Simulation summary

## Ba2Ag3AuSb4 (space group P-4m2)
r2SCAN+rVV10 results
magnitude of the Au quadrupole coupling constant: 34.1 MHz
highest zero-field quadrupole resonance frequency of the Au nuclei: 17.0 MHz

## RbNaNp2Br8 (space group P-1)
r2SCAN+rVV10 shifted to the HSE06 gap results
lowest photon energy with direct absorption coefficient α_dir ≥ 10 μm⁻¹: 4.78 eV

## Bi(0001)/Si-terminated caesium chloride-type RuSi(111) interface
r2SCAN+rVV10 results
adhesion energy Wad (capped at twice the metal's surface energy): 0.70 J m⁻²

## rhombohedral Sc4CoPt2 intermetallic (space group R-3m)
DFT-r2SCAN results
asymptotic Curie temperature: -98 K

## monoclinic sodium yttrium osmium oxide Na2YOsO6 (space group P21/c), 189Os Mössbauer spectrum
DFT-r2SCAN results
nuclear quadrupole coupling constant of osmium: -2.87 mm/s
osmium electric field gradient (Vzz): -4.03 ×10²¹ V/m²
EFG asymmetry parameter η at the Os site: 0.49

## monoclinic Pd8Pt2Bi intermetallic (space group C2/m)
DFT-r2SCAN results
platinum electric field gradient (Vzz): -6.36 ×10²¹ V/m²
EFG asymmetry parameter η at the Pt site: 0.19

## BaBiO3 (space group R-3)
DFT-r2SCAN results
magnitude of the Bi quadrupole coupling constant: 70.1 MHz
highest zero-field quadrupole resonance frequency of the Bi nuclei: 11.7 MHz

## triclinic Mg3Si4O10(OH)2 (space group P-1), at 300 K
r2SCAN+rVV10 results
a-axis lattice thermal conductivity of a single 100 nm grain: 18 W m-1 K-1
lattice thermal conductivity along the b axis within a single 100 nm grain: 18 W m-1 K-1
c-axis κph within one 100 nm crystallite: 1.7 W m-1 K-1

## orthorhombic VCo5Pt6 intermetallic (space group Immm)
r2SCAN with spin–orbit coupling results
MCA constant: 2.64 MJ/m³
magneto-crystalline anisotropy energy E_MCA: 0.45 meV per magnetic atom
magnetic anisotropy field HK: 9.2 T
κ (magnetic hardness): 2.52
BH_max limit: 104 kJ/m³

## monoclinic PtAuSbO6 (space group C2/c)
DFT-r2SCAN results
Pt 5d electron count per atom (filled states): 7.5
centre of gravity of the occupied Pt 5d states with respect to the top of the valence band: -3.96 eV
Au 5d electron count per atom (filled states): 8.9
centre of gravity of the occupied Au 5d states with respect to the top of the valence band: -3.88 eV
Sb 5s electron count per atom (filled states): 0.8
centre of gravity of the occupied Sb 5s states with respect to the top of the valence band: -8.51 eV

## orthorhombic V5CoRu6 intermetallic (space group Cmmm)
r2SCAN with spin–orbit coupling results
MCA constant: 0.0059 MJ/m³
magneto-crystalline anisotropy energy E_MCA: 0.0010 meV per magnetic atom

## VIr2Zn2 (space group Cmmm)
DFT-r2SCAN results
iridium electric field gradient (Vzz): 15.6 ×10²¹ V/m²
EFG asymmetry parameter η at the Ir site: 0.36